Simulation summary

Formula, Case, Functional, Remark, "O K-edge XANES peak height (absolute cross section, peak 1 of 3) [Mb]", X-ray absorption cross-section σ at the 2nd of 3 O K-edge peaks [Mb], O K-edge NEXAFS cross section at the 3rd of 3 maxima [Mb]
low-density a-InGaZnO4 model with ρ = 5.53 g·cm⁻³, "O atom (neighbours Ga at 1.87 Å (which has 4 O), Ga at 2.04 Å (4 O), In at 2.16 Å (4 O); 1.81 Å from the defect) at an O vacancy (charge +2; the missing O was bonded to 3 In and 1 Ga; nearest metals Ga at 2.1 Å, In at 2.3 Å, In at 2.6 Å, In at 2.6 Å and Ga at 3.3 Å), convolved with a 1 eV broadening function, energies calibrated on the observed peak of ZnO", r²SCAN with half a core hole, not checked against measurements; a learned potential made the glass; includes a lasting rearrangement of the glass, 1.44, 0.99, 0.55